When Hf4MoIr3 (Im-3m) is calculated with r2SCAN, the heat of formation is -0.88 eV atom⁻¹.
We ran r2SCAN on Fe2Co5Ge (Pbam) and found that its heat of formation is -0.06 eV atom⁻¹.
We ran HSE06 on Ca2Ge3O8 (C2/m) and found that its heat of formation is -2.23 eV atom⁻¹.
When Mg2NbN3 (P21/c) is calculated with r2SCAN, the heat of formation is -1.23 eV atom⁻¹.
When Y3Te2Se2 (C2/m, No. 12) is calculated with r2SCAN, the heat of formation is -1.92 eV atom⁻¹.
We ran r2SCAN on VMo7 (P4/mmm, No. 123) and found that its heat of formation is -0.06 eV atom⁻¹.
We ran vdW-DF-cx on InSbTe4 (C2/m) and found that its heat of formation is -0.07 eV atom⁻¹.
When CoIn4 (P4/mmm) is calculated with r2SCAN+rVV10, the heat of formation is 0.06 eV atom⁻¹.